According to HSE06 at r²SCAN's lattice, Ag on Zn's site next to Na on Zn's site in wurtzite ZnO [P63mc] (charge -1, Cs symmetry) has a mean distance from Na to 4 O neighbours (for the defect's Na) of 2.192 Å.